Calculated properties

We ran r2SCAN meta-GGA on monoclinic Li₂Cu₂In₈As₃PS₈ (space group #6) (remark: doubtful) and found that its harmonic mean of the directional hole effective masses is 0.333 m₀.
We ran HSE03 on the point defect Ga_Te⁰ in a sheet of HgGaTeI (36 atoms per supercell) and found that its calculated maximum gap around the Fermi energy is 1.113 eV, its total spin moment per cell is 1 μ_B and its maximum spin magnetic moment on a single atom is 0.147 μ_B.
We ran HSE12 on the monoclinic SrBiO₂Br(010) surface (space group #11) (slab thickness = 8.5 Å) and found that its ionization potential (IP) is 6.57 eV.
We ran r2SCAN meta-GGA on the monoclinic intermetallic In₆Ga₂Bi(010) surface (space group #12) (slab thickness = 4.7 Å) (remark: doubtful) and found that its density of electronic states g(E) within roughly 0.2 eV on either side of the Fermi level is 0.332 states/eV per atom.
We ran DFT (PBEsol) on CrCo₂Ge Heusler alloy and found that its density of electronic states g(E) within roughly 0.4 eV on either side of the Fermi level is 0.712 states/eV per atom, its electron spin polarization in an energy window around E_F is 76.77 % and its maximum spin magnetic moment on a single atom is 2.050 μ_B.
We ran DFT (PBEsol) on the (100) surface of AgSbS2 (space group P4mm) (11.0 Å film) and found that its ionization potential (IP) is 4.84 eV.
When a neutral Rb vacancy in Rb2PdAgF6 (space group I4/mmm) (30-atom cell, from the pure elements) is calculated with DFT (PBEsol), the formation enthalpy is 3.75 eV.
We ran HISS on trigonal intermetallic FeCo₁₁Ni₃Cu₃ (space group #157) (middle dopant–dopant configuration) (remark: doubtful: it includes the strain energy of another functional's geometry) and found that its E_int of the pair (< 0 for attraction) is 0.332 eV.